Cs2TaBr6 (space group Fm-3m), neutral Ta interstitial, 36-atom cell, from the pure elements | DFT-PBEsol | ΔEf: 3.28 eV
cobalt nickel germanide (CoNiGe) (space group P-62m) | DFT (LDA) | DOS near EF (about ±0.2 eV): 1.075 states/eV per atom